DFT results

According to HSE06-D3(BJ)//r2SCAN+rVV10, the etch step (*N)3Si(NH2) + HF(g) + NH3(g) → (*N)3SiF + NH3(g) + NH3(g) (HF replacing NH2, with NH3 as the proton's relay) on amorphous Si3N4 with NH2 and NH surface densities of 4.3 and 4.3 nm⁻² (at the Si atom initially coordinated to four N atoms at 1.72, 1.75, 1.77 and 1.77 Å, breaking the 1.72 Å bond, 1.16 nm² supercell) (remark: one patch of a glass that a learned potential made; one site of one small amorphous model; the surface is metastable, as it has a lower form) has a calculated initial thin-slab band gap including surface states of 4.34 eV, a highest occupied orbital energy of the initial slab on the absolute vacuum scale of -5.17 eV and a lowest unoccupied level of the slab relative to the vacuum level before reaction of -0.83 eV. At the HSE06-D3(BJ)//r2SCAN+rVV10 level, the etch step (*O)Si(OH)3 + H3PO4(g) → *OH + Si(OH)3(OPO(OH)2)(g) (H3PO4 breaking the last Si-O back bond; once the site has reacted with 2 H2O) on α-cristobalite SiO2(101) with 4.9 single silanols per nm² (1.63 nm² cell) shows a calculated initial thin-slab band gap including surface states of 7.71 eV, a highest occupied orbital energy of the initial slab on the absolute vacuum scale of -9.18 eV, a lowest unoccupied level of the slab relative to the vacuum level before reaction of -1.48 eV, a calculated band gap Eg of the thin slab after reaction (surface states included, any gas-phase product removed) of 7.39 eV, a slab HOMO energy vs. vacuum after reaction, with any gas-phase product removed of -8.68 eV and a lowest unoccupied energy level of the slab relative to vacuum after the reaction step and removal of any gaseous product of -1.29 eV. At the r2SCAN+rVV10 level, the etch step (*Si)GeI3 → *SiI + GeI2(g) (GeI2 leaving) on H-terminated Si(111) (one H per surface Si atom) (in-plane cell area of 1.15 nm²) (remark: its k-points omit Γ, so the gap may be too wide) shows a calculated initial thin-slab band gap including surface states of 1.41 eV, a calculated electronic gap of the thin slab model at the TS geometry, counting surface states of 0.96 eV and a calculated band gap Eg of the thin slab after reaction (surface states included, any gas-phase product removed) of 1.43 eV. According to HSE06-D3(BJ)//r2SCAN+rVV10, the etch step (*Ge)3GeCl + NH3(g) → (*Ge)3Ge(NH2) + HCl(g) (NH3 replacing Cl) on Cl-terminated Ge(111) (one Cl per surface Ge atom) (in-plane cell area of 1.25 nm²) (remark: its k-points omit Γ, so the gap may be too wide) has a calculated initial thin-slab band gap including surface states of 1.72 eV, a highest occupied orbital energy of the initial slab on the absolute vacuum scale of -6.53 eV and a lowest unoccupied level of the slab relative to the vacuum level before reaction of -4.81 eV. According to HSE06-D3(BJ)//r2SCAN+rVV10, the etch step (*Ge)(*GeH)(*Si)Si(OH) + H2O(g) → (*Ge)(*GeH)Si(OH)2 + *SiH (H2O breaking the Si-Si back bond) on Si0.5Ge0.5(100)-(2×1), with one H on each dimer atom (at the Si that starts bonded to O at 1.66, Si at 2.36, Ge at 2.40 and Ge at 2.47 Å, whose 2.36 Å bond breaks, 1.22 nm² cell) (remark: its k-points omit Γ, so the gap may be too wide; one random arrangement of the alloy) has a calculated initial thin-slab band gap including surface states of 2.02 eV, a highest occupied orbital energy of the initial slab on the absolute vacuum scale of -5.13 eV, a lowest unoccupied level of the slab relative to the vacuum level before reaction of -3.11 eV, a calculated electronic gap of the thin slab model at the TS geometry, counting surface states of 1.86 eV and a calculated bandgap of the thin slab with surface states in the adsorbed-product configuration of 2.15 eV. According to HSE06-D3(BJ)//r2SCAN+rVV10, the etch step *Al + *NH2 + HCl(g) → *Al-Cl + NH3(g) (HCl turning NH2 into NH3) on (0001)-oriented AlN whose top aluminum layer is 75% NH2-capped and 25% NH3-capped (in-plane cell area of 1.00 nm²) (remark: one edge is a state of the slab's back; other bonds change too; the polar slab has an unscreened field) has a calculated band gap Eg of the thin slab after reaction (surface states included, any gas-phase product removed) of 2.40 eV, a slab HOMO energy vs. vacuum after reaction, with any gas-phase product removed of -5.41 eV and a lowest unoccupied energy level of the slab relative to vacuum after the reaction step and removal of any gaseous product of -3.01 eV. According to HSE06-D3(BJ)//r2SCAN+rVV10, the etch step *GaF2 + HF(g) → *GaF2-F + H (on 1 F) (HF splitting its H-F bond) on fluorinated β-Ga2O3(010), with 2.9 terminal F and 8.7 bridging F per nm² (at a site with one Ga that starts bonded to F at 1.75, F at 1.99, O at 1.87, O at 1.87 and O at 2.05 Å, 1.37 nm² cell) (remark: the surface is metastable, as it has a lower form) has a calculated initial thin-slab band gap including surface states of 4.51 eV, a highest occupied orbital energy of the initial slab on the absolute vacuum scale of -9.85 eV and a lowest unoccupied level of the slab relative to the vacuum level before reaction of -5.34 eV. According to r2SCAN+rVV10, a neutral C atom on Si's site in clean Si(001)-2×1, strained by −1.5% in its plane (simulation cell of area 2.29 nm²) (remark: its k-points omit Γ, so the gap may be too wide) has a calculated gap of the thin slab with its surface states (with C in the top atomic layer) of 0.61 eV and a calculated gap of the thin slab with its surface states (with C in the second atomic layer) of 0.58 eV. At the HSE06-D3(BJ)//r2SCAN+rVV10 level, the reaction O-H* + AlMe3 → O-AlMe2* + CH4 (first ligand exchange) on hydroxylated monoclinic HfO2(001), with 7.6 bridging OH per nm² (simulation cell of area 1.06 nm²) shows a calculated band gap of the thin slab before the reaction step (surface states included) of 5.93 eV, a top of the slab's occupied states referenced to vacuum before the step of -7.85 eV, a slab LUMO energy relative to vacuum before the reaction step of -1.92 eV, a calculated band gap of the thin slab after the reaction step (surface states included, any gas-phase product removed) of 4.15 eV, a slab HOMO energy vs. vacuum after reaction (any gas-phase product removed) of -6.73 eV and an energy of the slab's lowest unoccupied state relative to the vacuum level after reaction and removal of any gas-phase product of -2.57 eV. At the HSE06-D3(BJ)//r2SCAN+rVV10 level, the etch step CH3F(g) → CH3 (on 1 N) + F (on 1 Ga) (CH3F breaking its C-F bond) on adsorbate-free GaN(10-10) (in-plane cell area of 0.99 nm²) shows a calculated initial thin-slab band gap including surface states of 2.82 eV, a highest occupied orbital energy of the initial slab on the absolute vacuum scale of -6.32 eV, a lowest unoccupied level of the slab relative to the vacuum level before reaction of -3.50 eV, a calculated electronic gap of the thin slab model at the TS geometry, counting surface states of 2.52 eV and a calculated bandgap of the thin slab with surface states in the adsorbed-product configuration of 2.90 eV. According to HSE06-D3(BJ)//r2SCAN+rVV10, the etch step *AlF2 + HF(g) → *AlF2-F + H (on 1 O) (HF splitting its H-F bond) on fluorinated α-Al2O3(0001), with 5.1 terminal F and 5.1 bridging F per nm² (in-plane cell area of 1.37 nm²) has a calculated initial thin-slab band gap including surface states of 7.61 eV, a highest occupied orbital energy of the initial slab on the absolute vacuum scale of -11.19 eV, a lowest unoccupied level of the slab relative to the vacuum level before reaction of -3.59 eV and a calculated electronic gap of the thin slab model at the TS geometry, counting surface states of 7.26 eV.